Calculated properties

Compound	Case	Theory	Remark	Initial-state chemical shift of the Zn 1s binding energy from its mean in the defect-free film [eV]	Initial-state contribution to the Zn 1s binding energy shift, referenced to the same atom with no defect present [eV]
a-InGaZnO4 model prepared by cooling at 270 K/ps	Zn atom (bonded to 4 O; 3.52 Å from the defect) at interstitial H (charge -1; as H on metal; nearest metals Zn at 1.6 Å, In at 1.9 Å, Zn at 2.9 Å, In at 3.1 Å and Ga at 3.2 Å)	r2SCAN	not checked against measurements; a learned potential made the glass; usually not the lowest form at this charge; without the cell's charged background, about 0.2 eV higher per unit of positive charge; with the core hole its sign may differ	0.06	-0.08